## NbMo3Al2C2 (space group P3m1), Si at the Al position (next to 6 Al, 3 Mo and 3 Nb), 1 in 8
r2SCAN-L results
remark: doubtful: it includes the strain energy of another functional's geometry
energy of substitution: 0.5 eV

## In5Ga2Te5Se2 (space group Cm), Bi at the In position (site 4 of 5), 1 in 15
DFT (PBEsol) results
energy of substitution: 0.4 eV

## AgCu2I4 (space group P-42m), Zn at the Cu position, 1 in 8
DFT (r2SCAN) results
energy of substitution: -1.4 eV

## Pd5HgAs (space group P4/mmm), Cu substituting for Pd (12-fold site), 1 in 20
DFT (PBEsol) results
energy of substitution: 0.3 eV

## CZTSe (Cu2ZnSnSe4) (space group I-42m), Ca at the Sn position, 1 in 4
DFT (PBEsol) results
energy of substitution: -1.5 eV

## SrAgBiSe3 (space group P21/m), Hf substituting for Bi, 1 in 4
DFT (PBEsol) results
energy of substitution: -1.8 eV

## Ta4Cr3 (space group Cmmm), vanadium at the Ta position (15-fold site), 1 in 16
r2SCAN+SOC results
remark: doubtful: it includes the strain energy of another functional's geometry
energy of substitution: 0.6 eV

## iron(II,III) oxide (Fe3O4) (space group Amm2), Ni at the Fe position (site 1 of 2), 1 in 18
DFT (PBEsol) results
remark: doubtful: it relaxed to a cell whose proportions differ from the given one's by over 8%
energy of substitution: 0.9 eV

## Hf3Ta4C7 (space group P-1), Sc at the Hf position (site 2 of 2), 1 in 6
DFT (PBEsol) results
energy of substitution: 0.2 eV

## monoclinic arsenic triselenide (space group P2_1/c), I at the Se position (site 2 of 3), 1 in 24
r2SCAN+D3(BJ) results
energy of substitution: 0.5 eV

## LuBiO4 (space group C2/c), N at the O position (3-fold site), 1 in 16
BEEF-vdW results
remark: doubtful: it includes the strain energy of another functional's geometry
energy of substitution: 4.7 eV

## AgCuAl2Te4 (space group I-4), S at the Te position, 1 in 16
DFT (r2SCAN) results
energy of substitution: -0.7 eV

## indium antimonide (InSb) (space group P3m1), Te at the Sb position, 1 in 18
hybrid DFT (HSE06) results
remark: doubtful
energy of substitution: 0.4 eV

## ilmenite-type ZnGeO3 (space group R-3), Cu substituting for Ge, 1 in 8
GAM results
energy of substitution: 5.5 eV

## MgZr4Cu (space group P4/mmm), Al at the Mg position, 1 in 4
BLYP results
remark: doubtful: it includes the strain energy of another functional's geometry
energy of substitution: -0.6 eV

## SrAuCuGe2 (space group I-4m2), Si at the Ge position, 1 in 10
hybrid DFT (HSE06) results
energy of substitution: 0.0 eV

## MgLa3Pt2AuIn2 (space group Amm2), Hg at the In position, 1 in 8
DFT (PBEsol) results
energy of substitution: 0.1 eV

## Y5Sn3 (space group P6_3/mcm), Zn at the Sn position, 1 in 12
DFT (r2SCAN) results
energy of substitution: 1.8 eV

## L10 AuCu (space group P4/mmm), Pt substituting for Cu, 1 in 16
DFT (LDA) results
remark: doubtful: it includes the strain energy of another functional's geometry
energy of substitution: 0.3 eV

## AuAgSn4 (space group C2/m), Ge at the Sn position, 1 in 16
PET-OMat-S (machine-learned potential) results
remark: doubtful
energy of substitution: 0.4 eV

## La13Zn2 (space group P-1), Cd at the Zn position, 1 in 4
r2SCAN+SOC results
remark: doubtful: it includes the strain energy of another functional's geometry
energy of substitution: -0.1 eV

## BaIr2In9 (space group P6/mmm), Fe at the Ir position, 1 in 4
BLYP results
remark: doubtful: it includes the strain energy of another functional's geometry
energy of substitution: 1.3 eV

## Mn2Sn3O8 (space group C2/m), N substituting for O (next to 3 Sn), 1 in 16
DFT (PBEsol) results
energy of substitution: 3.3 eV

## D019 MoCo3, W at the Mo position, 1 in 6
r2SCAN+rVV10 results
remark: doubtful: it includes the strain energy of another functional's geometry
energy of substitution: -0.1 eV